First-principles data

WNb2Mo3 (Cmmm, No. 65) | GGA-PBEsol | lowest optical phonon frequency at Γ (imaginary shown as negative) 65.92 cm^-1 | electron-phonon coupling parameter 0.281 | electron MFP at room temperature 15.71 nm
AuF2 (Cmce, No. 64), +1% [001] uniaxial strain | rVV10 | lowest optical phonon frequency at Γ (imaginary shown as negative) 52.99 cm^-1
Cr3Al (Pm-3n, No. 223) | r2SCAN meta-GGA | lowest optical phonon frequency at Γ (imaginary shown as negative) 172.5 cm^-1
Ag2Ga2GeO6 (C2/m), at 3 GPa | HSE06 hybrid DFT | lowest optical phonon frequency at Γ (imaginary shown as negative) 61.71 cm^-1
MgPd5 (Cmmm, No. 65) | HISS | lowest optical phonon frequency at Γ (imaginary shown as negative) 111.1 cm^-1
InGaAl2N4 (Pmm2, No. 25) | GAM | lowest optical phonon frequency at Γ (imaginary shown as negative) 124.4 cm^-1 | mean clamped-ion dielectric constant 5.557 | direction-averaged n(0) 2.357
Ru2ZrN (Cmmm) | HISS (remark: doubtful: the k-mesh, or the interpolation on it, may be too coarse) | lowest optical phonon frequency at Γ (imaginary shown as negative) -72.72 cm^-1
ScNiSn (P63mc, No. 186) | PET-OMat-S (machine-learned potential) | lowest optical phonon frequency at Γ (imaginary shown as negative) 100.3 cm^-1
RbKH2Cl4 (I422) | r2SCAN meta-GGA | lowest optical phonon frequency at Γ (imaginary shown as negative) 49.33 cm^-1 | mean clamped-ion dielectric constant 2.425 | direction-averaged n(0) 1.557 | signed birefringence (nε − nω) -0.118
Ba2CaSnTe4 (P2/m, No. 10) | GGA-PBEsol | lowest optical phonon frequency at Γ (imaginary shown as negative) 39.29 cm^-1 | mean clamped-ion dielectric constant 8.787 | lattice thermal conductivity (κxx + κyy + κzz)/3 at room temperature 2.296 W m-1 K-1 | directionally averaged lattice thermal conductivity at room temperature without isotope scattering 2.316 W m-1 K-1 | direction-averaged n(0) 2.964
Cd3As2O8 (P-1), on the lattice of Cu3As2O8 | r2SCAN meta-GGA | lowest optical phonon frequency at Γ (imaginary shown as negative) -51.72 cm^-1
Ca2SrI6 (P-62m) | vdW-DF2 | lowest optical phonon frequency at Γ (imaginary shown as negative) -86.67 cm^-1
In6NP4As (P3m1, No. 156), at 2 gigapascals | r2SCAN meta-GGA | lowest optical phonon frequency at Γ (imaginary shown as negative) 31.28 cm^-1
GaSe (C2/m, No. 12), cell parameters taken from GaTe | r2SCAN+D3(BJ) | lowest optical phonon frequency at Γ (imaginary shown as negative) 48.52 cm^-1
SiBr4 (I-42m, No. 121) | r2SCAN+D3(BJ) | lowest optical phonon frequency at Γ (imaginary shown as negative) 38.64 cm^-1
K2SrMgBi2 (P-4m2, No. 115) | DFT-LDA | lowest optical phonon frequency at Γ (imaginary shown as negative) 48.41 cm^-1